r²SCAN ΔSCF on r²SCAN+rVV10 geometries run on pristine (0001) facet of β-phase Si3N4, C atom (bonded to 3 H and C; one of 2 alike) of intact adsorbed AlMe2(OiPr), coverage 0.67 × 10¹⁴ cm⁻² (remark: its lab check passed, but had no case like this; the surface is metastable, as it has a lower form; at best metastable, as a reacted form is lower) finished: core-level C 1s binding energy (from the vacuum level of the adsorbate-free surface, calibrated to one measured line) = 291.07 eV